First-principles data

bare m-HfO$_{2}$($\bar{1}$11) surface, one impact of a neutral 25 eV C atom, incident along the normal, on a line that passes 0.80 Å from O 1.2 Å below the top and 1.59 Å from Hf 1.2 Å below the top, slab at 0 K, at the moment of the greatest force on the projectile by DFT-r2SCAN (remark: not checked against measurements; one trajectory, not a mean) → potential energy with respect to the substrate at rest and the projectile at infinite separation 9.16 eV